Sc₄CoZnAlGa (R3m) | r²SCAN | lattice constant a 4.690 Å | lattice constant c 22.94 Å | density 4.568 g/cm³ | mean distance to the nearest neighbour 2.815 Å
SrCa₃Po₄ (Pm3̄m), (110)-plane biaxial strain: +0.5% | GGA-PBEsol | onset of strong absorption (10 per μm) 2.275 eV | reflectance at 589 nm 32.78 % | refractive index at 589 nm 3.656 | extinction coefficient at 589 nm 0.276 | refractive index at 193 nm 1.074 | extinction coefficient at 193 nm 2.150
MnCo₃Ge₂O₈ (Imma) | r²SCAN | magnetic moment 0.14 μB/atom
Mg₂MnSe₃ (Imm2), moments aligned in the same direction | HSE06 | largest spin moment on one atom 4.475 μB
Pb₂MgSnSe₂S₂ (Pm) | GGA-PBEsol | volume 24.5 Å³/atom
Fe₂Pd₃Au (P4/mmm), non-spin-polarized | GGA-PBEsol | lattice constant a 2.681 Å | lattice constant c 11.25 Å | density 12.89 g/cm³ | mean distance to the nearest neighbour 2.576 Å
Cu₂GaAsSe₄ (I4̄) | PBEsol+D3 | theoretical smallest direct gap 0.893 eV
Al₅P₃As₂ (C2) | r²SCAN | lattice constant a 12.41 Å | lattice constant b 5.553 Å | lattice constant c 8.777 Å | density 2.932 g/cm³ | mean distance to the nearest neighbour 2.388 Å | β of the conventional cell 135.0 °
CaSrSTe (R3m) | GGA-PBEsol | volume 28.7 Å³/atom
ScZrNO₂ (Imma) | GGA-PBEsol (remark: doubtful: the gap is so narrow that the bands may be inverted) | electron effective mass 0.22 m_e
TaIr₂ (P6₄22) | LAK | formation energy -0.51 eV/atom
copper tantalum selenide (Cu₃TaSe₄) (I4̄2m) | vdW-DF2 | volume 24.7 Å³/atom